According to HSE06, the (101) surface of Rb2TeO2F4 (I4/m) (15.3 Å film) has a computed smallest direct gap of 5.418 eV.
At the PBEsol level, BiKSeTe (R3m) shows a computed smallest direct gap of 1.305 eV.
According to r2SCAN, HgSe (mercury selenide) (Pmn21) has a computed smallest direct gap of 0.433 eV. In experiments on HgSe (F-43m), the band gap is 0.0 eV (zero-gap material).
According to mBEEF, a sheet of WMo2S6 (Cm) (1 layer) has a computed smallest direct gap of 1.660 eV.
According to HSE06, the (110) surface of In2SnS (I-42d) (8.8 Å film) has a computed smallest direct gap of 1.192 eV.
At the HSE06 level, RaTe (radium telluride) (Fm-3m) shows a computed smallest direct gap of 2.834 eV.
At the HSE06 level, the (10-10) surface of SrBa2S3 (P-3m1) (d_slab = 11.4 Å) shows a computed smallest direct gap of 2.221 eV.
At the BLYP+D3 level, the (010) surface of Cd3S2Se (Cc) (d_slab = 10.9 Å) shows a computed smallest direct gap of 1.496 eV.
At the HSE12s level, the (11-20) surface of CuKSe (P63/mmc) (d_slab = 8.2 Å) shows a computed smallest direct gap of 2.532 eV.
According to HSE06, the (010) surface of W2SrO6 (C2/m) (d_slab = 8.8 Å) has a computed smallest direct gap of 3.012 eV.
According to HISS, the (110) surface of AgAt (silver astatide) (F-43m) (d_slab = 11.7 Å) (remark: doubtful: the cells may differ in a second way, such as a distortion that only some of them made, so their differences needn't come from the stated change) has a computed smallest direct gap of 2.018 eV.
According to HSE06, Cd3Mg2Se2Te3 (Imm2) has a computed smallest direct gap of 1.893 eV.
According to HSE06, the (010) surface of Pb3SSe2 (P21/m) (6.4 Å film) has a computed smallest direct gap of 1.494 eV.
At the r2SCAN+rVV10 level, the (100) surface of Zn2BeTe3 (Imm2) (d_slab = 6.3 Å) shows a computed smallest direct gap of 2.249 eV.
According to HISS, a thin film exposing the (010) face of CuInS2 (copper indium sulfide) (slab thickness of about 8 Å, indexed in the ordered cell, S atoms nearest the surface replaced with Te) has a computed smallest direct gap of 2.277 eV.
At the HSE06 level, rock salt barium polonide shows a computed smallest direct gap of 2.568 eV and a hole mass (harmonic mean over directions) of 0.318 m_e.